DFT results

Formula; Theory; Remark; Result
cubic TaN(100) contact on KCl(100); r2SCAN+rVV10 with HSE06 band edges; this method failed a lab check: a barrier's change between two metals on one substrate; "barrier height ΦBn 0.888 eV; barrier height ΦBp 5.71 eV"
NiSb(10-11) contact on ZnSe(100); r2SCAN+rVV10 with HSE06 band edges; this method failed a lab check: a barrier's change between two metals on one substrate; "barrier height ΦBn 1.25 eV; barrier height ΦBp 1.09 eV"
Ta2C(0001) contact on CdP2(100); r2SCAN+rVV10 with HSE06 band edges; this method failed a lab check: a barrier's change between two metals on one substrate; "barrier height ΦBn 0.993 eV; barrier height ΦBp 1.12 eV"
ScPt3(111) contact on AlGaN2(100) [wurtzite (11-20)]; r2SCAN+rVV10 with HSE06 band edges; this method failed a lab check: a barrier's change between two metals on one substrate; "barrier height ΦBn 2.15 eV; barrier height ΦBp 2.24 eV"
monolayer WSSe (S side down) on Au(111); r2SCAN+rVV10 with HSE06 band edges; this method failed a lab check: a barrier's change between two contacts, against spectra; "barrier height ΦBn 0.602 eV; barrier height ΦBp 1.33 eV"
a-Al0.5Dy0.5O1.29N0.14 on top of GaN; r2SCAN with hybrid band edges; "a learned potential made the glass; this method failed a lab check: barrier for electrons; 4f levels left out"; band offset CBM(insulator) − CBM(semiconductor) 1.85 eV
In(110) contact on Bi12SiO20(100); r2SCAN+rVV10 with HSE06 band edges; this method failed a lab check: a barrier's change between two metals on one substrate; "barrier height ΦBn 1.02 eV; barrier height ΦBp 2.35 eV"
Nb3Si2(100) contact on BaWO4(112); r2SCAN+rVV10 with HSE06 band edges; this method failed a lab check: a barrier's change between two metals on one substrate; "barrier height ΦBn 1.36 eV; barrier height ΦBp 4.85 eV"